r²SCAN+SOC run on KTlI2 (space group R3m), +3% uniaxial strain along [11-20] finished: strain-induced change in total energy = 1.194 meV atom⁻¹, tension-positive uniaxial stress = 0.287 GPa
PBEsol run on GaAlB₂N₄ (space group Cm), (100) plane strained biaxially by -2.4%, remaining dimensions unchanged finished: strain-induced change in total energy = 21.34 meV atom⁻¹, half-trace of the in-plane stress tensor (compression negative) = -17.49 GPa
PET-MAD-S 1.6 (machine-learned potential) run on phi-AgIn₂ (space group I4/mcm), -2% biaxial strain parallel to (001) finished: strain-induced change in total energy = 4.131 meV atom⁻¹, half-trace of the in-plane stress tensor (compression negative) = -1.512 GPa
PBEsol run on CsRbH₂S₂ (space group Pm), +0.75% biaxial strain parallel to (100) finished: strain-induced change in total energy = 0.173 meV atom⁻¹, half-trace of the in-plane stress tensor (compression negative) = 0.135 GPa
PBEsol run on Sn₅SSe₃Te (space group R3m), +1.5% [0001] uniaxial strain finished: strain-induced change in total energy = 0.858 meV atom⁻¹, tension-positive uniaxial stress = 0.720 GPa
bond-order (force field) run on hexagonal ZnTe (space group P6₃mc), -0.75% biaxial strain parallel to (101̄0) finished: strain-induced change in total energy = 0.888 meV atom⁻¹, half-trace of the in-plane stress tensor (compression negative) = -0.699 GPa
SevenNet-l3i5 (machine-learned potential) run on HgSc4As4Se (space group R3m), +3% uniaxial strain along [11-20], other dimensions held finished: strain-induced change in total energy = 5.046 meV atom⁻¹, tension-positive uniaxial stress = 1.855 GPa
r2SCAN run on Pb₂MgSSe₂ (space group Imm2), +0.75% [100] uniaxial strain finished: strain-induced change in total energy = 0.336 meV atom⁻¹, tension-positive uniaxial stress = 0.558 GPa
r2SCAN run on rhombohedral BaTiO₃ (space group R3m), +2.25% axial strain along [112̄0] at fixed cross-section finished: strain-induced change in total energy = 4.994 meV atom⁻¹, tension-positive uniaxial stress = 5.235 GPa
r²SCAN+D3(BJ) run on RhSn2 (space group I4/mcm), +2% biaxial strain in the (001) plane (remark: doubtful) finished: strain-induced change in total energy = 11.62 meV atom⁻¹
r2SCAN run on GeSiC (space group P3m1), -3% uniaxial strain along [0001] (remark: doubtful) finished: strain-induced change in total energy = 10.76 meV atom⁻¹
HSEsol run on Mg₂Pd₃Sb (space group P3̄m1), (0001) plane strained biaxially by +2.4%, remaining dimensions unchanged (remark: doubtful) finished: strain-induced change in total energy = 15.58 meV atom⁻¹
PBEsol run on BaWF6 (space group Fm-3m), +1% uniaxial strain along [001] finished: strain-induced change in total energy = 0.824 meV atom⁻¹, tension-positive uniaxial stress = 1.016 GPa
MACE-MPA-0 (machine-learned potential) run on BaPdSnSi₂ (space group I4mm), applied [001]–[110] shear of +1.5% finished: strain-induced change in total energy = 0.655 meV atom⁻¹, shear stress component = 0.612 GPa
PET-OMat-S (machine-learned potential) run on Ti2WIn (space group P4/mmm), +1% uniaxial strain along [110] finished: strain-induced change in total energy = 1.081 meV atom⁻¹, tension-positive uniaxial stress = 1.940 GPa
PBEsol run on MgZnO2 (space group P3m1), +2% biaxial strain in the (0001) plane finished: strain-induced change in total energy = 4.946 meV atom⁻¹, half-trace of the in-plane stress tensor (compression negative) = 3.433 GPa
r2SCAN run on rhombohedral BaBiO₃, +1.5% biaxial strain parallel to (112̄0) (remark: doubtful: the cells may differ in a second way, such as a distortion that only some of them made, so their differences needn't come from the stated change) finished: strain-induced change in total energy = 1.557 meV atom⁻¹
r²SCAN+D3(BJ) run on orthorhombic SiS₂, applied [100]–[010] shear of +3.6% finished: strain-induced change in total energy = 1.108 meV atom⁻¹, shear stress component = 0.410 GPa
LDA run on AlGa2PAs2 (space group I-4m2), +1% uniaxial strain along [100] finished: strain-induced change in total energy = 0.823 meV atom⁻¹, tension-positive uniaxial stress = 1.226 GPa
PBEsol run on alpha-B, +0.75% [112̄0] uniaxial strain finished: strain-induced change in total energy = 0.507 meV atom⁻¹, tension-positive uniaxial stress = 3.127 GPa
PET-OMat-S (machine-learned potential) run on Sr₄SiGeO₈ (space group F222), applied [100]–[001] shear of +0.75% finished: strain-induced change in total energy = 0.081 meV atom⁻¹, shear stress component = 0.228 GPa
r2SCAN run on MgCdZn₄Se₂Te₄ (space group C222), applied [100]–[010] shear of +2.4% finished: strain-induced change in total energy = 1.328 meV atom⁻¹, shear stress component = 0.626 GPa
r2SCAN run on AlGa2NAs2 (space group Imm2), +2.25% uniaxial strain along [100] finished: strain-induced change in total energy = 4.676 meV atom⁻¹, tension-positive uniaxial stress = 3.657 GPa
PBEsol run on Sc₂InGaN₄ (space group Amm2), -1.2% [100] uniaxial strain finished: strain-induced change in total energy = 1.100 meV atom⁻¹, tension-positive uniaxial stress = -2.000 GPa
PBEsol run on Hg₄Zn₂S₃Se₃ (space group P3m1), (0001) plane strained biaxially by -2.25%, remaining dimensions unchanged finished: strain-induced change in total energy = 10.16 meV atom⁻¹, half-trace of the in-plane stress tensor (compression negative) = -3.042 GPa
r2SCAN run on Ag₃TaSSe₃ (space group R3m), -2.25% biaxial strain parallel to (0001) finished: strain-induced change in total energy = 2.569 meV atom⁻¹, half-trace of the in-plane stress tensor (compression negative) = -0.618 GPa
r²SCAN+D3(BJ) run on Ga₂SeS (space group P3m1), +1.5% axial strain along [11̄00] at fixed cross-section finished: strain-induced change in total energy = 1.778 meV atom⁻¹, tension-positive uniaxial stress = 1.634 GPa
PBEsol run on FrK₄Br₅ (space group Immm), +3.6% axial strain along [010] at fixed cross-section finished: strain-induced change in total energy = 4.191 meV atom⁻¹, tension-positive uniaxial stress = 0.894 GPa
PET-MAD-S 1.6 (machine-learned potential) run on Ca₂HfZrSbP₃ (space group Pm), +0.5% biaxial strain parallel to (001) finished: strain-induced change in total energy = 0.491 meV atom⁻¹, half-trace of the in-plane stress tensor (compression negative) = 0.689 GPa
CHGNet 0.3.0 (machine-learned potential) run on fluorite-type CoSi₂ (space group Fm3̄m), -2% [111] uniaxial strain finished: strain-induced change in total energy = 1.219 meV atom⁻¹, tension-positive uniaxial stress = -1.400 GPa
PET-OMAD-S (machine-learned potential) run on La₄Ti₃O₁₂ (space group R3̄), +1.5% biaxial strain parallel to (0001) (remark: doubtful: the cells may differ in a second way, such as a distortion that only some of them made, so their differences needn't come from the stated change) finished: strain-induced change in total energy = 31.40 meV atom⁻¹, half-trace of the in-plane stress tensor (compression negative) = 0.612 GPa
PBEsol run on LiIrSe2 (space group R-3m), +1.5% biaxial strain in the (11-20) plane finished: strain-induced change in total energy = 2.724 meV atom⁻¹, half-trace of the in-plane stress tensor (compression negative) = 1.570 GPa